Calculated properties

Calculations on Ba₂PdGa₃Ge₄ in P-4m2 with r²SCAN yield a unscreened plasma energy of free electrons of 3.90 eV, a least unscreened plasma energy over polarisations of 1.25 eV, a lowest plasmon of 12.35 eV, a plasmonic quality −ε1/ε2 at 633 nm of 0.20, a sunlight absorbed by an opaque piece of 40 % and a daylight through a 10 nm film of 27 %.
With r²SCAN, we obtain for La₃Pd₂CuIn₃ in P-62m a states at the Fermi level per eV per atom of its element (La 5d) of 0.80, a states at the Fermi level per eV per atom of its element (La 4f) of 0.11, a states at the Fermi level per eV per atom of its element (Pd 4d) of 0.14, a states at the Fermi level per eV per atom of its element (Cu 3d) of 0.089, a states at the Fermi level per eV per atom of its element (In 5s) of 0.038 and a states at the Fermi level per eV per atom of its element (In 5p) of 0.65.
With r2SCAN+rVV10, we obtain for ordered RbI₀.₅Br₀.₂₅Cl₀.₂₅ in P2/m a mean electron effective mass of 0.38 electron masses.
With r²SCAN, we obtain for UVSe₃ in Pnma a volume of 23 Å³ per atom.
Calculations on La₃Ni₈Cu in R3m with r²SCAN yield an electrons per atom (filled shells, Cu 3d) of 9.7 and a band centre from the Fermi level (filled shells, Cu 3d) of -2.59 eV.
Calculations on 119Sn Mössbauer spectroscopy of MgCoSn₃ in C2/m with r²SCAN yield a mean isomer shift against CaSnO3 or SnO2 of 2.22 mm/s.
With HSE, we obtain for NaLiGeSe₃ in Cmcm a calculated least direct gap of 1.09 eV and a calculated band gap with spin-orbit coupling of 0.86 eV.
With r²SCAN, we obtain for Au2Ga2Bi in I4/mmm a volume of 20 Å³ per atom.